When the H–Si–Si(O)(O)–OCH3 surface dimer under −0.5% strain is calculated with r2SCAN ΔSCF with a full core hole, the core-level shift (CLS) of O 1s is 0.35 eV and the shift in 2p binding energy of the Si atom on the left is 0.50 eV.
When a surface with H-Si-O-Si(O)(O)-OH dimer units is calculated with VASP (PBE, half hole), the core-level shift (CLS) of O 1s is 1.26 eV, the shift in 2p binding energy of the Si atom on the left is 1.33 eV and the right-atom Si 2p core level shift is 3.97 eV.